First-principles data

SrCaMg4Al4N8 (P1) by MS2 (remark: doubtful: it includes the strain energy of another functional's geometry) => formation enthalpy -1.2 eV/atom
NaCl-type lithium iodide by MS-PBEl => formation enthalpy -1.3 eV/atom; vs expt.: formation enthalpy = -271 kJ/mol (298 K)